At the RPBE//rev-vdW-DF2 level, the reaction Br2* → 2 Br* on Al-terminated γ-TiAl(110) (remark: no saddle, as the path falls straight to the products; a reactant or product has no intact minimum) shows a maximum energy along the proposed reaction path, relative to the gas-phase reactant of -2.39 eV.
According to r2SCAN, an O atom (bonded to 1 In and 3 Zn at 1.92 to 2.31 Å) in amorphous multicomponent oxide with In, Ga and Zn cations in a mole ratio of 4:2:3 (no defects, quench #1) (remark: such values missed their lab check; a learned potential made the glass) has a ¹⁷O NMR quadrupolar coupling parameter C_Q of -1.74 MHz and a quadrupole asymmetry parameter η of 0.67.